Computed values

ScPd₃(110) on a MgV₂O₆(001) substrate by r²SCAN+rVV10 => shortest interatomic distance across the interface 1.99 Å, dipole potential step across the interface -0.866 eV
R-3m PdCoO2(0001) on Fm-3m CaO(100) by r²SCAN+rVV10 => shortest interatomic distance across the interface 2.22 Å, dipole potential step across the interface 2.61 eV